Computed values

[DFT-r2SCAN] CsCuFe2Se4 [P2]: magnetic moment = 0.0 μ_B/atom
[DFT-r2SCAN] SrSc2SiO6 [P-1]: magnetic moment = 0.0 μ_B/atom
[DFT-r2SCAN] triclinic Cu₂NbO₃ [P1̄]: magnetic moment = 0.0 μ_B/atom
[DFT-r2SCAN] trigonal VWSn₂ [P3̄m1] (remark: the magnetic order is undecided): magnetic moment = 0.0 μ_B/atom